ZrSn₂O₆ [P3̄1m]
functional: HSE06
HSE06 minimum same-k energy spacing from the lowest conduction band to the next near the conduction band minimum (up to 5 eV): 1.64 eV

triclinic copper metavanadate (010)
functional: r²SCAN+U+rVV10
surface energy γ: 1.03 J/m2

KBaMg2Si2 [P4mm]
functional: r²SCAN
average volume per atom: 28.1 Å³ per atom

uranium dodecaboride [Fm3̄m]
functional: r²SCAN+rVV10
magnetic moment per atom: 0.00 μ_B/atom

ordered NiGe₀.₁₂₅Si₀.₈₇₅ [P1̄], Be at an interstitial site (Beᵢ)
functional: r²SCAN
lattice volume expansion due to a single beryllium interstitial: 7.7 Å^3
change in total magnetization of the cell upon insertion of one Be atom: 0.00 μ_B

Fe₂MnAl (112) [I4/mmm]
functional: r²SCAN
DFT-r2SCAN adsorption energy of atomic oxygen: -1.17 eV
DFT-r2SCAN adsorption energy of atomic nitrogen: -0.87 eV
r2SCAN-calculated ΔΔE_ads(N − O): 0.299 eV

CdMo6Se8 [R-3], (10-11) surface
functional: r²SCAN
remark: on (10−11), C nearest to Cd, O to Mo
r2SCAN dissociative adsorption energy of CO₂ (adjacent fragments): 1.24 eV

Hf₂ReAg [Fm3̄m]
functional: r²SCAN
modulus of rigidity: 59 GPa
Young's modulus: 159 GPa

olivine-type Mg₂SiS₄
functional: derived from HSE06, and from the study of self-trapping (r²SCAN+rVV10, with the carrier's self-interaction removed), with any spin-orbit correction
calculated Eg (incl. any SOC shift) − STH level depth: 3.29 eV

Nb₃₆GaSi₂₃ [Pmm2]
functional: r²SCAN
average volume per atom: 15.9 Å³ per atom

bismuth triazide [P1̄]
functional: r²SCAN+rVV10
m*_DOS,e: 2.67 m_e
valence-band DOS effective mass: 1.41 m_e
closest approach in energy of the next band to the lowest conduction band in the vicinity of the CBM: 0.53 eV
effective electron mass mn* in the direction of lowest mass: 0.45 m_e
largest principal value of the conduction-band effective mass tensor: 14.66 m_e
energy separation between the CBM and the opposite-spin conduction band edge: 0.00 eV

Nb₃SiTe₆ [Pnma]
functional: r²SCAN+D4
ρ_calc: 6.74 g/cm³
signed distance to the hull of all other phases (positive above): -2 meV per atom
N(EF): 0.35 per eV per atom
measured: density = 6.991 g/cm³ (orthorhombic, single crystal, calculated from X-ray cell)

TaPd₆In [P4/mmm]
functional: r²SCAN
ρ_calc: 12.45 g/cm³
signed distance to the hull of all other phases (positive above): -20 meV per atom
cohesive energy: 4.89 eV atom⁻¹
N(EF): 0.12 per eV per atom

Mn₄Co₁₁Ge₅ (112̄0) [R3̄m]
functional: r²SCAN
DFT-r2SCAN adsorption energy of atomic oxygen: -0.86 eV
DFT-r2SCAN adsorption energy of atomic nitrogen: -0.94 eV
r2SCAN-calculated ΔΔE_ads(N − O): -0.079 eV

CaYIO6 [P-31c]
functional: r²SCAN
bulk modulus: 92 GPa

La₂Pt₂O₇ [Fd3̄m]
functional: DD-RSH-CAM with spin-orbit coupling
calculated lowest direct band-to-band transition energy minus band gap in DD-RSH-CAM: 0.18 eV